First-principles data

With WC, we obtain for GeBiGaS4 (I-4m2) a formation energy of -0.3 eV per atom.
With DFT (LDA), we obtain for Pb3ZrRu2O9 (Cmmm) (remark: doubtful: it includes the strain energy of another functional's geometry) a formation energy of -1.7 eV per atom.
With SevenNet-0 (machine-learned potential), we obtain for TaSi7C8 (R3m) a formation energy of -0.2 eV per atom.
With DFT-PBE, we obtain for YSc4Al2N7 (I4mm) a formation energy of -1.5 eV per atom.
With SevenNet-l3i5 (machine-learned potential), we obtain for Cd2ZnF6 (P-3m1) a formation energy of -2.2 eV per atom.
With DFT-PBE, we obtain for Au4InGa (C2) a formation energy of -0.1 eV per atom.
With DFT-PBE, we obtain for K2VNbO6 (Pm) (remark: doubtful: it includes the strain energy of another functional's geometry) a formation energy of -2.4 eV per atom.
With DFT-PBEsol, we obtain for Li3Al (I4/mmm) a formation energy of -0.1 eV per atom.
Calculations on CuSe (P63/mmc) with PBEsol+D3(BJ) (remark: doubtful: it includes the strain energy of another functional's geometry) yield a formation energy of -0.1 eV per atom. In the lab, CuSe (α, P63/mmc) shows a formation enthalpy of -39.5 kJ/mol (298.15 K, direct synthesis calorimetry).
With rSCAN, we obtain for Ti3MoS2Se6 (P3m1) (remark: doubtful: it includes the strain energy of another functional's geometry) a formation energy of -1.1 eV per atom.
With DFT-PBEsol, we obtain for Sn2HfRuO6 (I4/m) a formation energy of -1.8 eV per atom.
With PBE+D3(BJ), we obtain for SnSiS4 (I-4) (remark: doubtful: it includes the strain energy of another functional's geometry) a formation energy of -0.6 eV per atom.
Calculations on CuCo2 (C2/m) with PET-OMat-S (machine-learned potential) yield a formation energy of 0.1 eV per atom.
With optB88-vdW, we obtain for MgZn3Te4 (P3m1) a formation energy of -0.6 eV per atom.
Calculations on AlInGa2O6 (R3) with DFT-PBEsol (remark: doubtful: it includes the strain energy of another functional's geometry) yield a formation energy of -2.1 eV per atom.
Calculations on TlCu7O4 (C2/m) with MACE-MPA-0 (machine-learned potential) yield a formation energy of -0.5 eV per atom.
Calculations on ZrPd4AuZn2 (R-3m) with SevenNet-l3i5 (machine-learned potential) yield a formation energy of -0.5 eV per atom.
With PET-OMat-S (machine-learned potential), we obtain for Cs3NbAl2C3 (P-62m) a formation energy of 0.5 eV per atom.
With PET-OMat-S (machine-learned potential), we obtain for TlSe-type TlInTe2 a formation energy of -0.4 eV per atom.
Calculations on HfCr8B12 (Immm) with DFT-PBE yield a formation energy of -0.5 eV per atom.
Calculations on CoRu3Si4 (Pm) with DFT-PBE yield a formation energy of -0.5 eV per atom.
With rSCAN, we obtain for Cd5HgS5Se (P31m) (remark: doubtful: it includes the strain energy of another functional's geometry) a formation energy of -0.7 eV per atom.
Calculations on NbW2MoS8 (P-6m2) with DFT (LDA) (remark: doubtful: it includes the strain energy of another functional's geometry) yield a formation energy of -1.1 eV per atom.
With SevenNet-0 (machine-learned potential), we obtain for Ni2AuInBi (P3m1) a formation energy of 0.0 eV per atom.